We ran r²SCAN-D4 on simulated CBr₂(CH₃)(CN) and found that its lattice energy is 61.0 kJ/mol and its molar volume is 85.7 cm³/mol.